First-principles data

Task: estimate the DD-r2SCAN result for a substitutional boron dopant adjacent to a substitutional gold dopant in diamond cubic silicon (Fd-3m) (ground-state structure at each charge state q) (remark: the spin is unsure; the pair may not be bound).
Answer: relaxation volume at charge -1, Fermi level at the top of the valence band -13.5 Å³, relaxation volume in charge state -1 with the Fermi level at the conduction band minimum -10.8 Å³, linear strain dependence of the formation energy under in-plane biaxial tension on (001), defect charge -1, Fermi level pinned at the valence band edge 106 meV/%, rate of change of the formation energy with uniaxial-stress tensile strain along [110], q = -1, Fermi energy at the valence band edge, lowest value over orientations 41 meV/% and maximum strain derivative of the defect formation energy over orientations, uniaxial tension along [110], charge state -1, Fermi level at the VBM 58 meV/%

Task: estimate the DFT (PBEsol) result for a Sn adatom on Ru(0001) (remark: the same calculation in r2SCAN+rVV10 missed its lab check on barriers).
Answer: Ed (hopping, easiest direction) 0.100 eV

Q: What does PBEsol (partly with r2SCAN force constants) + T-matrix and Boltzmann transport give for iron replacing gallium in indium gallium zinc oxide (ZnInGaO₄) (R3m) (ordered structure, charge state +1, 4 unpaired electrons, free-carrier scattering neglected, defect concentration 1 × 10²⁰ cm⁻³) (remark: the same calculation in r2SCAN missed its lab check on dopants that give free carriers; the defect's scattering is probably a little low; leaves out scattering by the defect's spin or reorientation; the change in the bonds probably reaches beyond the atoms calculated; the real, disordered material conducts heat much less well)?
A: The average phonon-defect scattering rate at 1 THz is 0.068 ns⁻¹ and the average phonon-defect scattering rate at 1.5 THz is 0.32 ns⁻¹.

Q: What does rev-vdW-DF2 on r2SCAN+rVV10 geometries give for the reaction Si-O + NH3 → Si-NH2 + H-O of one molecule with one Si-O bond in low-density non-crystalline SiO₂ (for one 1.63 Å Si–O bond chosen for its low-energy transition state, attacked Si coordinated by 4 O, leaving O by 2 Si, Si–O–Si angle 125°) (remark: barely checked against measurements; the glass is a bond-switching model; probably about 0.2 eV too low, to judge by coupled cluster on molecules)?
A: The energy of the activated complex relative to the free gas and the bare glass is 0.58 eV and the transition-state energy above the molecule's lowest state beside the bond is 1.40 eV.

Task: estimate the optB88-vdW on rev-vdW-DF2 geometries result for an ordered monolayer of the phosphonic acid C12H11O3P (R-PO(OH)2 → RPO3H* + ½ H2, R = biphenyl-4-yl) on clean Rh(111) (remark: this kind of calculation missed its lab check).
Answer: optimal packing density among 3.22, 4.02 and 4.6 (lowest energy per molecule) 4.02 molecules/nm²

Task: estimate the DD-PBE0 on HSE06 geometries result for manganese replacing gallium adjacent to boron replacing gallium in wurtzite gallium(III) nitride (P6₃mc) (charge +1, spin 3/2, about C1 symmetry, nucleus: Mn with 4 N at 1.87 to 1.94 Å, part of the defect and with the most spin).
Answer: local spin population from Voronoi analysis 3.042 electrons

Task: estimate the PBEsol on HSE06 geometries result for zirconium replacing hafnium adjacent to carbon replacing oxygen in hafnia (HfO₂) (Pca2₁) (charge +1, spin 1/2, on the O site with 4 Hf at a mean 2.18 Å, about C1 symmetry, nucleus: Hf with 6 O at 2.02 to 2.35 Å and 1 C at 2.52 Å, 2.52 Å from the atom with the most spin) (remark: the electron may be partly the host's own; the isotropic part lacks core polarization).
Answer: isotropic hyperfine coupling constant of ¹⁷⁷Hf 25.0 MHz and ¹⁷⁷Hf dipolar HFC A_dip (A∥ = A_iso + 2A_dip) 6.69 MHz

Q: What does harmonic transition-state theory on RPBE//rev-vdW-DF2 give for the reaction Ni(dmap)2* → Ni(dmap)* + dmap* on Al/Ni-terminated NiAl(110) precovered with 12.2 Al per nm² (1.64 nm² cell, dmap: 1-dimethylamino-2-propoxide) (remark: the saddle is mainly another motion than the bond's breaking; may be too fast, as any rise to the separated fragments isn't counted; DFT didn't follow the whole path; further bonds break past the saddle)?
A: The base-10 logarithm of the forward reaction rate constant in s⁻¹ at 200 °C is 12.3, the base-10 logarithm of the forward reaction rate constant in s⁻¹ at 300 °C is 12.5, the base-10 logarithm of the forward reaction rate constant in s⁻¹ at 400 °C is 12.5 and the log10 of the reaction probability per incident gas molecule at 300 °C is -1.3.